Simulation summary

r2SCAN+U run on Sr2NiPdO5 (Cmc21) finished: formation energy = -1.8 eV/atom
r2SCAN+U run on FeAlF5 (Immm) finished: mean Bader basin volume (Fe) = 10.2 Å³, mean Bader basin volume (Al) = 3.0 Å³, mean Bader basin volume (F) = 13.9 Å³
r2SCAN run on SrZn3Al (I4mm) finished: absorption of a small sphere in water (400 to 700 nm) = 22 μm²/μm³, absorption of a small sphere in water (700 to 1350 nm) = 4.6 μm²/μm³
r2SCAN run on Ca3Au2In4 (C2/m) finished: unscreened plasma energy of free electrons = 3.77 eV, least unscreened plasma energy over polarisations = 2.95 eV, lowest plasmon = 11.16 eV, plasmonic quality −ε1/ε2 at 633 nm = 0.29, sunlight absorbed by an opaque piece = 40 %, daylight through a 10 nm film = 24 %
r2SCAN run on Ca2Al (Pnma) finished: field gradient Vzz (Al) = 2.18 ×10²¹ V/m², field gradient's asymmetry (Al) = 0.68, quadrupole coupling size (Al) = 7.73 MHz, highest NQR line (Al) = 2.16 MHz
r2SCAN run on Pd4PtAg5 (P-1) finished: states at Fermi level with spin-orbit coupling = 0.50 per eV per atom
r2SCAN run on La2Pd3SnGe4 (P-4m2) finished: states at Fermi level with spin-orbit coupling = 0.29 per eV per atom
HSE06 run on Sr3LaV4O12 (I4/m) finished: sizes of the largest moments within atomic spheres (V) = 1.17 μB
r2SCAN+rVV10 run on Sc6BiSb2Te3 (C2/m) finished: interband ε2 (0.5 eV) = 8.3, interband ε2 (0.75 eV) = 4.2, interband ε2 (1 eV) = 5.1, interband ε2 (1.25 eV) = 7.1, interband ε2 (1.5 eV) = 7.9, interband ε2 (2 eV) = 8.7
r2SCAN run on ThBeSn (P6_3/mmc) finished: mean Bader charge (Th) = 1.51 e, mean Bader charge (Be) = 0.90 e, mean Bader charge (Sn) = -2.41 e
r2SCAN+rVV10 run on Ge2O3(SO4) (Pmn2_1) finished: quadrupole coupling size (S) = 13.4 MHz, highest NQR line (S) = 7.01 MHz
r2SCAN+rVV10 run on Rb2AgSn3S8 (R3m) finished: theoretical band gap = 0.0 eV